At the HSE level, elpasolite-type Cs₂NaAlF₆ shows a calculated min. direct gap of 9.055 eV.